Calculated properties

[SevenNet-0 (machine-learned potential)] MgGa2SiO6 (space group I4/m): E_f = -1.9 eV per atom